Simulation summary

Task: estimate the r2SCAN result for Sr3Sc2Cu2O5Se2 [I4/mmm].
Answer: hole mass (harmonic mean over directions) 0.948 m_e